Calculated properties

## Al₂GaV₅ (space group I4/mmm), (100)-oriented surface, 3.7-Å-thick slab
HSE06 results
remark: doubtful: it includes the strain energy of another functional's geometry
surface energy: 2.2 J m⁻²

## pyrite-type palladium diselenide, Sb substitutional on Pd, site fraction 1/8
AM05 results
remark: doubtful: it includes the strain energy of another functional's geometry
substitution energy: 1.1 eV

## Al₃In₂P₄Sb (space group Cm), neutral interstitial P, supercell size: 30 atoms
HSE06 results
calculated energy separation between the highest filled and lowest empty states: 0.749 eV
total spin moment per cell: 1 μ_B
maximum local spin moment: 0.245 μ_B

## Mn₂AsSb (space group P6̄m2)
HSE06 results
remark: doubtful: it includes the strain energy of another functional's geometry
heat of formation: -0.3 eV per atom

## Zr2TiTe6 (space group C2/m), sheet, 2 layers
r2SCAN+D3(BJ) results
near-Fermi-level density of states (DOS, window half-width ≈ 0.2 eV): 0.281 states/eV per atom

## CuSbSe (space group Pnma)
HSE06 results
calculated width of the largest electronic gap close to E_F: 0.564 eV
calculated energy separation between the highest filled and lowest empty states: 0.564 eV

## ReNbS₄ (space group P1̄)
r2SCAN+D3(BJ) results
a: 6.354 Å
unit cell dimension b: 6.560 Å
unit cell dimension c: 6.593 Å
volumetric mass density: 5.932 g cm⁻³
average nearest-neighbor distance: 2.386 Å
average interlayer distance d: 6.045 Å

## HgBa₂ (space group I4/mmm), Au substitutional on Hg, site fraction 1/9
LDA results
near-Fermi-level density of states (DOS, window half-width ≈ 0.4 eV): 0.977 states/eV per atom

## Nb₄Ta₃Zr (space group P4/mmm), Hf substitutional on Zr, site fraction 1/4
PBEsol results
near-Fermi-level density of states (DOS, window half-width ≈ 0.4 eV): 1.458 states/eV per atom

## BiLuBa₂O₆ (space group C2/m), neutral vacancy on the Ba sublattice, supercell size: 30 atoms
DD-r2SCANH results
calculated energy separation between the highest filled and lowest empty states: 0.000 eV
total spin moment per cell: 2 μ_B
maximum local spin moment: 0.186 μ_B

## In₂CuNi₂ (space group P3̄m1), (101̄0)-oriented surface, 7.1-Å-thick slab
r2SCAN results
average nearest-neighbor distance: 2.486 Å
geometric slab thickness excluding atomic radii: 6.138 Å
shortest interatomic distance: 2.413 Å

## La3Ir3Ga2 (space group Cmcm)
mBEEF results
near-Fermi-level density of states (DOS, window half-width ≈ 0.4 eV): 0.629 states/eV per atom

## Au2Cu (space group I4/mmm), Hg substituting for Au, 1 in 18
HSE06 results
remark: doubtful
substitution energy: 0.1 eV

## In3Sn (space group Pm-3m), (111) surface, 8.1 Å film
r2SCAN results
remark: doubtful
near-Fermi-level density of states (DOS, window half-width ≈ 0.2 eV): 0.371 states/eV per atom

## HfSHBr (space group R3m), sheet, 2 layers
PBEsol results
remark: doubtful
valence band maximum below the vacuum level: 6.6 eV

## BiK₂RbI₆ (space group R3), Sr substitutional on K (site 1 of 2), site fraction 1/8
PBEsol results
substitution energy: -0.2 eV

## WV₂HfO₁₀ (space group P4), Ti substitutional on vanadium, site fraction 1/4
r2SCAN results
unit cell dimension c: 4.005 Å
mean dopant–neighbour distance over the 4 closest atoms: 1.832 Å
relative change in volume per atom: 0.145 %

## SrRhPdP2 (space group I-4m2), In substituting for Pd, 1 in 5
HSE06 results
near-Fermi-level density of states (DOS, window half-width ≈ 0.4 eV): 0.383 states/eV per atom

## Cd₅S₂Se₃ (space group Cm), Mg substitutional on Cd (site 4 of 5), site fraction 1/15
HSE06 results
calculated width of the largest electronic gap close to E_F: 1.645 eV
calculated energy separation between the highest filled and lowest empty states: 1.645 eV

## ScPd7Ge2 (space group I4/mmm)
PBEsol results
elastic stiffness c33: 235.9 GPa
elastic stiffness c44: 50.94 GPa
ν (Hill average): 0.349
speed of sound (longitudinal, polycrystalline): 4.945 km/s
transverse wave speed c_T in a polycrystalline solid: 2.380 km/s
θ_D^el: 317.6 K

## In4BiTe2 (space group I41/amd)
PBEsol results
calculated energy separation between the highest filled and lowest empty states: 0.000 eV

## PtY₂ (space group Pnma), Au substitutional on Pt, site fraction 1/8
HSE06 results
near-Fermi-level density of states (DOS, window half-width ≈ 0.4 eV): 0.753 states/eV per atom

## AlMnSc₂C (space group C2/m)
r2SCAN results
a: 6.432 Å
unit cell dimension b: 6.429 Å
unit cell dimension c: 3.697 Å
volumetric mass density: 3.993 g cm⁻³
average nearest-neighbor distance: 2.235 Å
Al–neighbour distance averaged over the 12 closest atoms: 3.025 Å

## dinickel boride (space group I4/mcm), Fe substitutional on Ni, site fraction 1/16
r2SCAN results
a: 4.945 Å
unit cell dimension c: 4.212 Å
mean dopant–neighbour distance over the 15 closest atoms: 2.459 Å
relative change in volume per atom: 0.673 %

## Co₃VTa₂ (space group P6₃/mmc)
PBEsol+DMFT results
maximum PM-phase persistent d-shell moment: 0.161 μ_B
largest instantaneous d-shell magnetic moment: 1.835 μ_B
quasiparticle mass renormalisation: 1.216

## Al₂In₆P₅As₃ (space group P1)
HSE06 results
calculated width of the largest electronic gap close to E_F: 1.452 eV
calculated energy separation between the highest filled and lowest empty states: 1.452 eV

## magnesium metatitanate (space group P1̄), (100)-oriented surface, 20.1-Å-thick slab
r2SCAN results
surface energy: 0.9 J m⁻²

## InGa2P2Sb (space group Cm), (010) surface, 6.2 Å film
r2SCAN results
electron affinity (EA): 4.7 eV

## HgSnS₂ (space group P1̄), (110)-oriented surface, 9.2-Å-thick slab
r2SCAN+SOC results
near-Fermi-level density of states (DOS, window half-width ≈ 0.2 eV): 0.166 states/eV per atom

## HgMg₃Se₄ (space group Pmn2₁), Bi substitutional on Hg, site fraction 1/4
vdW-DF-cx results
total spin moment per cell: 0.999 μ_B
maximum local spin moment: 0.500 μ_B

## GaMoO₃ (space group C2/c)
r2SCAN results
remark: not the ground state
shortest interatomic distance: 1.816 Å

## AlCuNiNb (space group F4̄3m), (110)-oriented surface, 6.3-Å-thick slab
HSE12 results
calculated band-gap energy: 0.0 eV